With r²SCAN, we obtain for Cs4AmO5 (I4) a mean Bader charge (Cs) of 0.83 e, a mean Bader charge (Am) of 2.42 e and a mean Bader charge (O) of -1.14 e.

With r²SCAN+rVV10, we obtain for orthorhombic Am2Cl8O (Immm) a calculated band gap with spin-orbit coupling of 0.00 eV.

With r²SCAN, we obtain for monoclinic O7Rb6Si2 (P21/c) a mean electron effective mass of 0.45 m_e.

Calculations on tetragonal In4MgSr2Zn3 (P-4m2) with r²SCAN yield an elastic constant (C11) of 72.1 GPa, an elastic constant (C12) of 25.4 GPa, an elastic constant (C13) of 41.1 GPa, an elastic constant (C33) of 68.6 GPa, an elastic constant (C44) of 30.0 GPa and an elastic constant (C66) of 28.5 GPa.

With r²SCAN, we obtain for monoclinic Nb2Pt6Rh (C2/m) an elastic constant (C46) of 6.4 GPa.

Calculations on tetragonal GaPd5Te (P4/mmm) with r²SCAN yield a calculated band gap of 0.00 eV.

With r²SCAN+rVV10 shifted to the HSE06 gap, we obtain for monoclinic I4LiSc (C2/m) a calculated onset above band gap of 0.03 eV, an onset of direct absorption at 10 per μm of 3.41 eV, a direct absorption at 589 nm of 0.00 per μm and an efficiency of an ideal solar cell 0.5 μm thick by direct absorption of 8.3 %.

With r²SCAN+U, we obtain for rhombohedral K4O12PbPu3 (R-3) a field gradient Vzz (Pb) of 0.80 ×10²¹ V/m² and a field gradient's asymmetry (Pb) of 0.79.

Calculations on orthorhombic CaCu2Zn10 (Fmmm) with r²SCAN yield a bulk modulus of 89 GPa.

Calculations on monoclinic IrSe6Ti2 (C2/m) with r²SCAN+rVV10 yield a mean Bader basin volume (Ti) of 9.4 Å³, a mean Bader basin volume (Ir) of 16.9 Å³ and a mean Bader basin volume (Se) of 26.6 Å³.

With r²SCAN+rVV10, we obtain for Na4Tm3ScTe8 (R-3m) an electron mass (in the ab plane) of 0.51 m_e and an electron mass (along c) of 0.91 m_e.

Calculations on tetragonal Cl3EuFr (I4/mcm) with HSE06 yield a calculated least direct gap of 2.93 eV and a calculated band gap with spin-orbit coupling of 2.63 eV.